Computed values

gas-phase reaction Pd(iPrCp)2 → Pd(iPrCp) + iPrCp | a collision-limit estimate on ωB97M(2)//PBE0-D3(BJ) (remark: not checked against measurements; a ground state's spin is unsure) | log10(k∞,max/s⁻¹) at 200 °C: -8.9 | log10(k∞,max/s⁻¹) at 300 °C: -3.6 | log10(k∞,max/s⁻¹) at 400 °C: 0.1
gas-phase reaction ReCp(CO)2(PMe3) → ReCp(CO)(PMe3) + CO | a collision-limit estimate on r2SCAN-D4//PBE0-D3(BJ) (remark: not checked against measurements; a ground state's spin is unsure) | log10(k∞,max/s⁻¹) at 200 °C: -18.5 | log10(k∞,max/s⁻¹) at 300 °C: -12.0 | log10(k∞,max/s⁻¹) at 400 °C: -7.5
gas-phase reaction BiH2(SiMe3) → BiH2 + SiMe3 | a collision-limit estimate on r2SCAN-D4//PBE0-D3(BJ) (remark: not checked against measurements) | log10(k∞,max/s⁻¹) at 200 °C: -5.5 | log10(k∞,max/s⁻¹) at 300 °C: -1.5 | log10(k∞,max/s⁻¹) at 400 °C: 1.4
gas-phase reaction Ru(hfac)3 → Ru(hfac)2 + hfac, hfac: hexafluoroacetylacetonato | a collision-limit estimate on ωB97M-V//PBE0-D3(BJ) (remark: not checked against measurements) | log10(k∞,max/s⁻¹) at 200 °C: -14.5 | log10(k∞,max/s⁻¹) at 300 °C: -8.1 | log10(k∞,max/s⁻¹) at 400 °C: -3.7
the gas-phase reaction BCl2(NH2) → BCl(NH2) + Cl | a collision-limit estimate on r2SCAN-D4//PBE0-D3(BJ) (remark: not checked against measurements) | log10(k∞,max/s⁻¹) at 200 °C: -36.8 | log10(k∞,max/s⁻¹) at 300 °C: -27.4 | log10(k∞,max/s⁻¹) at 400 °C: -20.7
gas-phase reaction SnI3 → SnI2 + I | a collision-limit estimate on ωB97M-V//PBE0-D3(BJ) (remark: not checked against measurements) | log10(k∞,max/s⁻¹) at 200 °C: 6.1 | log10(k∞,max/s⁻¹) at 300 °C: 7.9 | log10(k∞,max/s⁻¹) at 400 °C: 9.1
the gas-phase reaction [GaCl2(SMe)]2 → 2 GaCl2(SMe) | a collision-limit estimate on ωB97M(2)//PBE0-D3(BJ) (remark: not checked against measurements) | log10(k∞,max/s⁻¹) at 200 °C: 2.5 | log10(k∞,max/s⁻¹) at 300 °C: 5.5 | log10(k∞,max/s⁻¹) at 400 °C: 7.6
the gas-phase reaction AlCl2(NiPr2) → AlCl2 + NiPr2 | a collision-limit estimate on ωB97M-V//PBE0-D3(BJ) (remark: not checked against measurements) | log10(k∞,max/s⁻¹) at 200 °C: -22.7 | log10(k∞,max/s⁻¹) at 300 °C: -15.2 | log10(k∞,max/s⁻¹) at 400 °C: -10.0
the gas-phase reaction HfF3Cl → HfF2Cl + F | a collision-limit estimate on CCSD(T)//PBE0-D3(BJ) (remark: not checked against measurements) | log10(k∞,max/s⁻¹) at 200 °C: -56.6 | log10(k∞,max/s⁻¹) at 300 °C: -43.8 | log10(k∞,max/s⁻¹) at 400 °C: -34.7
gas-phase reaction [AlH2(vinyl)]2 → 2 AlH2(vinyl) | a collision-limit estimate on CCSD(T)//PBE0-D3(BJ) (remark: not checked against measurements) | log10(k∞,max/s⁻¹) at 200 °C: 4.3 | log10(k∞,max/s⁻¹) at 300 °C: 7.0 | log10(k∞,max/s⁻¹) at 400 °C: 8.8
gas-phase reaction SiCl3(OSiH3) → SiCl3 + OSiH3 | a collision-limit estimate on r2SCAN-D4//PBE0-D3(BJ) (remark: not checked against measurements) | log10(k∞,max/s⁻¹) at 200 °C: -39.2 | log10(k∞,max/s⁻¹) at 300 °C: -29.1 | log10(k∞,max/s⁻¹) at 400 °C: -21.9
gas-phase reaction ZnMe(acac) → ZnMe + acac, acac: acetylacetonato | a collision-limit estimate on ωB97M-V//PBE0-D3(BJ) (remark: not checked against measurements) | log10(k∞,max/s⁻¹) at 200 °C: -25.8 | log10(k∞,max/s⁻¹) at 300 °C: -17.9 | log10(k∞,max/s⁻¹) at 400 °C: -12.4
gas-phase reaction SiCl3(NCO) → SiCl3 + NCO | a collision-limit estimate on CCSD(T)//PBE0-D3(BJ) (remark: not checked against measurements) | log10(k∞,max/s⁻¹) at 200 °C: -36.2 | log10(k∞,max/s⁻¹) at 300 °C: -26.7 | log10(k∞,max/s⁻¹) at 400 °C: -20.0
gas-phase reaction Co(CO)2(NO)(thf) → Co(CO)(NO)(thf) + CO, thf: tetrahydrofuran | a collision-limit estimate on ωB97M-V//PBE0-D3(BJ) (remark: not checked against measurements; the functionals disagree widely; spin-contaminated) | log10(k∞,max/s⁻¹) at 200 °C: 7.7 | log10(k∞,max/s⁻¹) at 300 °C: 9.5 | log10(k∞,max/s⁻¹) at 400 °C: 10.7
the gas-phase reaction BiMe2(SiMe3) → BiMe2 + SiMe3 | a collision-limit estimate on CCSD(T)//PBE0-D3(BJ) (remark: not checked against measurements) | log10(k∞,max/s⁻¹) at 200 °C: -6.6 | log10(k∞,max/s⁻¹) at 300 °C: -2.2 | log10(k∞,max/s⁻¹) at 400 °C: 0.9
gas-phase reaction Ba(OEt)2 → Ba(OEt) + OEt | a collision-limit estimate on ωB97M-V//PBE0-D3(BJ) (remark: not checked against measurements) | log10(k∞,max/s⁻¹) at 200 °C: -24.4 | log10(k∞,max/s⁻¹) at 300 °C: -16.8 | log10(k∞,max/s⁻¹) at 400 °C: -11.5